ScNi4Ag (space group F-43m) by r²SCAN → volume dependence of the magnetic moment, ∂ln m/∂ln V 2.12, bulk modulus (K) 165 GPa
Ni3Pt3Sc2 (space group Pmmm, No. 47) by r²SCAN → volume dependence of the magnetic moment, ∂ln m/∂ln V 1.45, bulk modulus (K) 186 GPa
CrPt5V4 (space group P4/mmm, No. 123) by r²SCAN → volume dependence of the magnetic moment, ∂ln m/∂ln V 2.95, bulk modulus (K) 215 GPa
Al4Ni15Pt (space group P4/mmm, No. 123) by r²SCAN → volume dependence of the magnetic moment, ∂ln m/∂ln V 1.51, bulk modulus (K) 204 GPa
AlMn3Zr2 (space group P63/mmc, No. 194) by r²SCAN → volume dependence of the magnetic moment, ∂ln m/∂ln V 1.21, bulk modulus (K) 88.3 GPa
AlLa5Mg4 (space group P4/mmm, No. 123) by r²SCAN → volume dependence of the magnetic moment, ∂ln m/∂ln V 3.22, bulk modulus (K) 35.7 GPa
half-Heusler PtSbYb by r²SCAN → volume dependence of the magnetic moment, ∂ln m/∂ln V -0.77, bulk modulus (K) 96.6 GPa
MnPrSi2 (space group Cmcm, No. 63) by r²SCAN (remark: 4f moments left out) → volume dependence of the magnetic moment, ∂ln m/∂ln V 1.23, bulk modulus (K) 82.1 GPa
Al2Cu3FeHf2 (space group P3m1, No. 156) by r²SCAN → volume dependence of the magnetic moment, ∂ln m/∂ln V 2.34, bulk modulus (K) 141 GPa
Fe3InSn2 (space group P6/mmm, No. 191) by r²SCAN → volume dependence of the magnetic moment, ∂ln m/∂ln V 0.92, bulk modulus (K) 97.4 GPa
GeNiRh4Zn2 (space group P4/mmm, No. 123) by r²SCAN → volume dependence of the magnetic moment, ∂ln m/∂ln V 0.76, bulk modulus (K) 212 GPa
AuCNi3 (space group Pm-3m, No. 221) by r²SCAN → volume dependence of the magnetic moment, ∂ln m/∂ln V 1.24, bulk modulus (K) 221 GPa